With r2SCAN+rVV10, we obtain for EtOH adsorbed on amorphous SiO2 with 2.1 OSiMe3 and 2.1 OH per nm² (coverage 0.69 per nm², intact) (remark: not checked against measurements; distant slab atoms move, so it may depend on the cell's size; one small patch, and a learned potential made the glass; the surface is metastable, as it has a lower form) an electronic adsorption energy ΔE_ads, exothermic negative of -0.82 eV. With r2SCAN+rVV10, we obtain for Hf(MeCp)2Me(OMe) adsorbed on β-Si3N4(0001) with 6.0 F and 6.0 NH per nm² (coverage 0.67 per nm², intact) (remark: not checked against measurements) an electronic adsorption energy ΔE_ads, exothermic negative of -0.77 eV. With HSE06-D3//r2SCAN+rVV10, we obtain for CF adsorbed on fluorinated monoclinic HfO2(-111), with 18.3 F per nm² (coverage 0.76 per nm², intact) (remark: not checked against measurements; the surface is metastable, as it has a lower form; at best metastable, as a reacted form is lower in r2SCAN+rVV10; a bond of the surface opens) an electronic adsorption energy ΔE_ads, exothermic negative of -1.17 eV. With optB88-vdW//rev-vdW-DF2, we obtain for MoOF4 adsorbed on Mo(111) (remark: the same calculation in rev-vdW-DF2 missed its lab check; some starts fell apart, so it may be short-lived) an adsorbate binding energy (negative = attractive) of -4.71 eV and an E_form using solid Mo and HF, H2O and H2 gases as references of -6.36 eV. With rev-vdW-DF2//r2SCAN+rVV10, we obtain for BBr3 on hydroxylated α-Al2O3(0001) with 15.3 bridging OH per nm² (adsorbed without dissociation, 0.73/nm²) (remark: not checked against measurements; a bond of the surface opens) an electronic adsorption energy ΔE_ads, exothermic negative of -1.51 eV. Calculations on Si(100)-(2×1) with one H on each dimer atom and adsorbed H2S (adsorbed without dissociation, 0.85/nm²) with r2SCAN+rVV10 (remark: not checked against measurements) yield an electronic adsorption energy ΔE_ads, exothermic negative of -0.19 eV. With RPBE, we obtain for O* on clean Ru(0001) (coverage of 0.99 × 10¹⁴ cm⁻²) (remark: the same calculation in r2SCAN+rVV10 missed its lab check) an electronic adsorption energy ΔE_ads, exothermic negative of -5.50 eV and a binding energy relative to ½ O2 (negative = more stable than ½ O2) of -2.60 eV.